PBE gives RuNi7Si4 (P-3m1) (at 5 GPa) a theoretical band gap of 0.00 eV. LDA gives cubic Ni2WSn (Fm-3m, #225) (constrained to the Ni2MnSn lattice) an electronic DOS in a window of about ±0.2 eV centered on the Fermi energy of 1.072 states/eV per atom, an average band velocity magnitude at EF of 2.830 10⁵ m/s and a highest spin magnetic moment among all atomic sites of 0.000 Bohr magnetons. PBE gives rhombohedral La4HfTi3O14 (R-3m, #166) ((0001) plane strained biaxially by -1.2%) a cell volume per atom of 13.2 Å³/atom. PET-OMAD-S (machine-learned potential) gives Sc5Nb (Pmm2) a B0 of 64 GPa.